Crystal	System	Theory	Remark	Number of broken back bonds in the cell
tetragonal SrTiO3(001) (TiO2 termination), clean at the outset, after O→F exchange of 5.0 O per nm² with 2 F per O removed	1.21 nm² cell	r2SCAN+rVV10	a rebuilt layer, which a real surface needn't reach; the slab may be too thin	4